DFT results

Q: What does RPBE give for Zn migration along the fcc Cu Σ11 (113)[1-10] symmetric tilt GB (remark: the same calculation in r2SCAN missed its lab check)?
A: The energy penalty for substitutional occupancy by Zn relative to its most stable state there is 0.00 eV, the ΔE(Zn_Cu–V_Cu) vs. the lowest-energy Zn configuration there is 0.77 eV and the relative energy of the Zn interstitial or interstitialcy, referenced to the most stable Zn state there is 1.77 eV.

Task: estimate the RPBE result for Zn diffusion along the Σ5 (210)[001] symmetric tilt grain boundary in fcc Ir (remark: the same calculation in r2SCAN missed its lab check).
Answer: energy penalty for substitutional occupancy by Zn relative to its most stable state there 0.00 eV, ΔE(Zn_Ir–V_Ir) vs. the lowest-energy Zn configuration there 0.95 eV and relative energy of the Zn interstitial or interstitialcy, referenced to the most stable Zn state there 0.92 eV

Q: What does RPBE give for Zn diffusion along the Σ7 (321)[-111] symmetric tilt grain boundary in fcc Rh (remark: the same calculation in r2SCAN missed its lab check)?
A: The energy penalty for substitutional occupancy by Zn relative to its most stable state there is 0.00 eV, the ΔE(Zn_Rh–V_Rh) vs. the lowest-energy Zn configuration there is 0.73 eV and the relative energy of the Zn interstitial or interstitialcy, referenced to the most stable Zn state there is 1.04 eV.